First-principles data

- tetragonal Ag2HgSnTe4 in I-42m, no. 121, Te_Ag^{0} defect, 32-atom supercell: optB88-vdW computed energy of the lowest unoccupied state relative to the highest occupied state 0.000 eV
- trigonal Ti10Sn7 in P-31m, no. 162, Hf_Ti defect (14-fold site), 1 in every 20 substituted: r2SCAN substitution energy 0.09 eV
- Ni8Si in I4/mmm, neutral H interstitial, 27-atom cell: r2SCAN DOS within ~0.4 eV of EF 0.919 states/eV per atom, spin polarization around the Fermi energy -54.85 %, total spin magnetic moment of the cell 10.92 μB, largest single-site spin moment (m_max) 0.563 μB
- LuIrAl in P-62m, (10-10) surface, 17.9 Å film: r2SCAN DOS within ~0.2 eV of EF 0.612 states/eV per atom
- tetragonal Mg5Pt20Zn14Sn in I4/m, no. 87: PBEsol (remark: doubtful) DOS within ~0.4 eV of EF 0.236 states/eV per atom
- monoclinic TaNi5 in C2/m, no. 12, (100) facet, 11.4 Å slab: HSE12s computed bandgap 0.00 eV
- monoclinic Cu5Si (pentacopper silicide) in Cm, no. 8, Al_Si defect, 1 in every 6 substituted: PBEsol DOS within ~0.4 eV of EF 0.296 states/eV per atom
- hexagonal SrCuGe in P-6m2, no. 187, He_i^{0} defect, 24-atom cell, chemical potentials of the pure elements: PBEsol defect formation energy 0.88 eV
- rhombohedral Hf4Zr3C7 in R-3m, no. 166, Zr_Hf^{0} defect (site 1 of 2), 42-atom supercell: MS-B86bl DOS within ~0.4 eV of EF 0.145 states/eV per atom
- monoclinic Na2ScSbTe4 in P2/m, no. 10, Ti_Sb defect, 1 in every 4 substituted: r2SCAN substitution energy -1.71 eV
- Fe2Ir5Ni2, film, in (001) orientation,, thickness ≈ 11 Å, indices referred to the ordered cell, Ru substituted for the outermost Fe: PBEsol net magnetization 0.21 μ_B/atom
- Rb2MnHgCl6 in Fm-3m, (100) surface, 10.8 Å film: r2SCAN+rVV10 (remark: not the ground state) E_vac − E_CBM 4.92 eV
- monoclinic Rb2ZrCl2I4 in C2/m, no. 12, (001) facet, 19.2 Å slab: sX-LDA computed direct band gap 2.543 eV
- trigonal WAlC2 in P3m1, no. 156, B_C defect (next to 1 Al and 3 W), 1 in every 18 substituted: r2SCAN+rVV10 (remark: doubtful: it includes the strain energy of another functional's geometry) substitution energy 0.55 eV
- hexagonal BaMgAu in P-62m, no. 189: r2SCAN lattice parameter a 8.321 Å, c-axis length 4.441 Å, ρ 6.708 g/cm^3, average nearest-neighbour interatomic distance 3.132 Å, shortest interatomic contact 2.873 Å
- ZnGa2SnN4 in Pmm2, neutral Ga vacancy, 32-atom cell: HISS (remark: doubtful) computed largest gap near EF 1.318 eV
- monoclinic Ba2Au6Tl3In3 in Pm, no. 6: r2SCAN formation energy per atom -0.48 eV per atom
- rock-salt indium(II) selenide, Sr_In defect, 1 in every 16 substituted: r2SCAN DOS within ~0.4 eV of EF 0.417 states/eV per atom
- monoclinic Mg3CdZn4S8 in Cm, no. 8, S_i^{0} defect, 32-atom cell, chemical potentials of the pure elements: r2SCAN defect formation energy 1.75 eV
- orthorhombic Y3GaN in Cmcm, no. 63, V_Y^{0} defect (14-fold site), 30-atom supercell: MS0 DOS within ~0.4 eV of EF 0.620 states/eV per atom
- rhombohedral AuCoS2 in R-3m, no. 166: SevenNet-0 (machine-learned potential) second-order elastic constant C44 10.97 GPa, Poisson's ratio from the Hill-averaged bulk and shear moduli 0.409, speed of sound (longitudinal, polycrystalline) 4.123 km s⁻¹, S-wave velocity of the polycrystalline material 1.616 km s⁻¹, Debye temperature from elastic wave velocities 209.4 K
- rhombohedral Be3CdZn3S7 in R3m, no. 160, V_Zn^{0} defect (site 2 of 3), 42-atom supercell: BEEF-vdW (remark: doubtful: the moment doesn't fit the electron count, so bands are partly filled on this k-mesh) total spin magnetic moment of the cell 0.792 μB, largest single-site spin moment (m_max) 0.261 μB
- trigonal Mg3Zn8Sn in P3m1, no. 156, V_Zn^{0} defect (site 2 of 4), 36-atom cell, chemical potentials of the pure elements: HSE06 (remark: doubtful: it includes the strain energy of another functional's geometry) defect formation energy 0.19 eV
- TaW5Mo6 in Immm, (001) surface, 13.4 Å film: HSE06 (remark: doubtful: it includes the strain energy of another functional's geometry) γ_surf 3.52 J m-2
- RuGaO4, (001) film, about 8 Å thick ({101} on the underlying tetragonal axes): r2SCAN net magnetization 0.18 μ_B/atom
- Zr2Co2Al in P4/mbm: PBEsol (remark: without LO-TO splitting) highest-frequency Γ mode without LO–TO splitting 274 cm⁻¹
- hexagonal CrRu2 in P63/mmc, no. 194: PET-OMat-S (machine-learned potential) Hill shear modulus 127.8 GPa, polycrystalline Young's modulus (Hill) 331.4 GPa, second-order elastic constant C11 486.3 GPa, second-order elastic constant C12 226.5 GPa, second-order elastic constant C13 137.0 GPa, second-order elastic constant C33 473.0 GPa
- monoclinic SnTaO3 in C2, no. 5: HSE12 computed bandgap 0.21 eV
- monoclinic NaPSe3 in C2/m, no. 12, (010) facet, 7.7 Å slab: HSE06 valence band maximum below the vacuum level 5.05 eV
- wurtzite ZnTe in P63mc, Mg substituting for Zn, 1 in 18: rVV10 (remark: doubtful: it includes the strain energy of another functional's geometry) substitution energy -0.79 eV
- A15 Mo3Pt, Nb_Mo defect, 1 in every 24 substituted: rev-vdW-DF2 DOS within ~0.4 eV of EF 1.011 states/eV per atom
- InAsO4 in Cmcm: RS-DDH computed largest gap near EF 4.605 eV, computed energy of the lowest unoccupied state relative to the highest occupied state 4.605 eV